Simulation summary

SrAu2Ga2 (P4/nmm, No. 129), at 3 GPa by r²SCAN+SOC → V/N 20.5 Å3/atom
TiVO4 (I4_1md, No. 109), under uniaxial strain of +1% in the [100] direction by AM05 → theoretical energy band gap 0.00 eV